Calculated properties

* (101) surface of α-cristobalite SiO2 with 4.9 Q³ silanols/nm², band of the Hf-O stretch of OH bonded to Hf (the higher in wavenumber of 2 such; one mode per cell) at the reacting site before the step Hf-O-H* + SiMe3(NMe2) → Hf-O-SiMe3* + HNMe2 (earlier: HfCl4 binds at O-H and loses Cl as HCl, then H2O replaces the grafted group's Cl with OH, releasing HCl (three times)), 1.6 nm² cell: PBEsol (remark: not checked against measurements; less sure, as it couples to atoms that were held) infrared intensity (per cell, field normal to the surface) 84 km/mol